Computed values

- NpSe2Cl2 (space group C2/m): r²SCAN+rVV10 sizes of spin moments (with spin-orbit coupling, Np) 2.97 μB
- IrVI6 (space group #162): r²SCAN+U+rVV10 sizes of spin moments (with spin-orbit coupling, V) 2.00 μB
- TlUH2Cl8 (space group #2): r²SCAN+rVV10 sizes of spin moments (with spin-orbit coupling, U) 1.00 μB, net spin moment (with spin-orbit coupling) 0.93 μB per formula unit
- EuOsRhB2 (space group #22): r2SCAN sizes of spin moments (with spin-orbit coupling, Eu) 6.59 μB, net spin moment (with spin-orbit coupling) 6.65 μB per formula unit
- Ta4Cr2Al3C3 (space group #15): r2SCAN sizes of spin moments (with spin-orbit coupling, Cr) 1.93 μB
- NiMnSnTe3 (space group #63): r²SCAN+rVV10 sizes of spin moments (with spin-orbit coupling, Mn) 3.92 μB, net spin moment (with spin-orbit coupling) 3.84 μB per formula unit
- Ti2Sn(PO4)3 (space group #167): r²SCAN+U sizes of spin moments (with spin-orbit coupling, Ti) 0.38 μB, net spin moment (with spin-orbit coupling) 1.00 μB per formula unit
- full-Heusler Ni2MnSn: r2SCAN sizes of spin moments (with spin-orbit coupling, Ni) 0.31 μB, sizes of spin moments (with spin-orbit coupling, Mn) 3.85 μB, net spin moment (with spin-orbit coupling) 4.46 μB per formula unit
- Li3Y2PuTe6 (space group C2/m): r²SCAN+rVV10 sizes of spin moments (with spin-orbit coupling, Pu) 4.78 μB
- V2Fe3Pt4 (space group #12): r2SCAN sizes of spin moments (with spin-orbit coupling, V) 1.66 μB, sizes of spin moments (with spin-orbit coupling, Pt) 0.18 μB, net spin moment (with spin-orbit coupling) 6.03 μB per formula unit
- LaGdO2I2 (space group #99): r²SCAN+rVV10 sizes of spin moments (with spin-orbit coupling, Gd) 6.84 μB
- RbCr2HfO8 (space group C2/m): r²SCAN+U sizes of spin moments (with spin-orbit coupling, Cr) 0.44 μB, net spin moment (with spin-orbit coupling) 1.00 μB per formula unit
- Sc2CuSb (space group #38): r2SCAN sizes of spin moments (with spin-orbit coupling, Sc) 0.17 μB, net spin moment (with spin-orbit coupling) 0.69 μB per formula unit
- K2Li2NpO4 (space group #12): r2SCAN sizes of spin moments (with spin-orbit coupling, Np) 2.42 μB
- Ce2Os2Si2C (space group #12): r2SCAN sizes of spin moments (with spin-orbit coupling, Ce) 0.82 μB, net spin moment (with spin-orbit coupling) 2.03 μB per formula unit
- MnAu6Ge (space group I4/mmm): r2SCAN sizes of spin moments (with spin-orbit coupling, Mn) 4.24 μB, net spin moment (with spin-orbit coupling) 4.18 μB per formula unit